Computed values

compound & space group & system & functional & atomic volume [A^3/atom] \\
\hline
CaMg2Ag2 & I4/mmm & +2% biaxial strain in the (100) plane & HSE06 & 23.9 \\
orthorhombic Ba$_{2}$MgO$_{3}$ & Immm & - & BEEF-vdW & 17.7 \\
CsKLi2ZrTe4 & P2 & - & r²SCAN+SOC & 37.3 \\
hexagonal La$_{2}$PtPdP$_{2}$ & P-6m2 & - & mBEEF & 20.8 \\
tetragonal ordered MnIn$_{0.5}$Ga$_{0.5}$ & P4/mmm & - & HISS & 18.6 \\
rhombohedral In$_{3}$Ga$_{3}$Al$_{2}$N$_{8}$ & R3m & - & PET-OMAD-S (machine-learned potential) & 12.6 \\
TaPd3Si2 & P4/mmm & - & PET-MAD-S 1.6 (machine-learned potential) & 14.5 \\
cubic MnPd$_{2}$Pb & Fm-3m & +1.2% equibiaxial strain in (001) & TM & 16.8 \\
cubic Mg$_{6}$Tl$_{2}$N & Fm-3m & - & MS0 & 19.2 \\
MoRu3 & P63/mmc & - & vdW-DF3-opt1 & 13.9 \\
trigonal Y$_{2}$HfAs$_{3}$ & P-3m1 & - & HSE06 & 22.6 \\
Ba2SrS3 & Immm & - & PBEsol & 30.0 \\